First-principles data

Within PET-MAD-S 1.6 (machine-learned potential), the (110) surface plane of PbCO2Cl [C2/m] (12.4 Å slab) is found to have a surface energy γ of 0.26 J m-2.
Within optB88-vdW, Te_O (2-fold site) in pyrochlore In2Ge2O7 (1 out of 28) is found to have a calculated highest occupied to lowest unoccupied eigenvalue gap of 0.016 eV.
A (11-20)-oriented slab of MoRuGe (film thickness ~8 Å, plane indexed on the ordered lattice, Pd replacing the outermost Ru atoms) was studied in DFT-r2SCAN, where its mean density of states in a window of roughly ±0.2 eV centred on EF equals 0.756 states/eV per atom.
V_N⁰ (site 3 of 5) in Zr5V2C2N5 [P1] (28 atoms per supercell, pure elements as reference) was studied in DFT-r2SCAN (remark: doubtful: the cells may differ in a second way, such as a distortion that only some of them made, so their differences needn't come from the stated change), where its formation enthalpy equals 3.56 eV.
Within DFT-HSE06, the (100) surface plane of ordered Hg0.5Zn0.5S [Pna21] (10.2 Å slab) is found to have a calculated min. direct gap of 2.136 eV.
Within r²SCAN+rVV10, the (11-20) surface plane of CoCu2Al4 [R-3m] (5.5 Å slab) (remark: doubtful: it includes the strain energy of another functional's geometry) is found to have a surface energy γ of 1.57 J m-2.
Al5P2AsSb2 [Imm2] was studied in HISS+SOC, where its calculated min. direct gap equals 1.556 eV and its orientationally averaged effective hole mass (harmonic average) equals 0.330 mₑ.
The (100) surface plane of Ti3Co [Imm2] (4.3 Å slab) was studied in DFT-r2SCAN (remark: doubtful), where its magnetic moment equals 0.34 μ_B/atom.
The (100) surface plane of HfGeTe [P4/nmm] (5.8 Å slab) was studied in rev-vdW-DF2, where its calculated energy gap equals 0.00 eV.
Ta2SnO6 [C2/m] was studied in HISS+SOC, where its calculated energy gap equals 3.76 eV.
The (11-20) surface plane of Ni2AuSn4 [R-3m] (10.5 Å slab) was studied in BEEF-vdW, where its mean density of states in a window of roughly ±0.2 eV centred on EF equals 0.499 states/eV per atom.
Within DFT-r2SCAN, O_i⁰ in Nb5S2 [I4/mmm] (supercell size: 35 atoms) is found to have a mean density of states in a window of roughly ±0.4 eV centred on EF of 0.618 states/eV per atom.
Within DFT-PBEsol, In_i⁰ in ordered In0.875Al0.125As0.625Sb0.375 [Pm] (supercell size: 32 atoms) is found to have a calculated highest occupied to lowest unoccupied eigenvalue gap of 0.000 eV.
The (110) surface of Sr2Ru3O8 [C2/m] (5.4 Å film) was studied in MACE-MPA-0 (machine-learned potential), where its surface energy γ equals 0.83 J m-2.
The (11-20) surface plane of CaIn2Ge2 [P-3m1] (6.6 Å slab) was studied in DFT-r2SCAN, where its mean density of states in a window of roughly ±0.2 eV centred on EF equals 0.284 states/eV per atom.
CaAu6Ge2 [P4/mmm] was studied in DFT-PBEsol, where its mean density of states in a window of roughly ±0.4 eV centred on EF equals 0.311 states/eV per atom.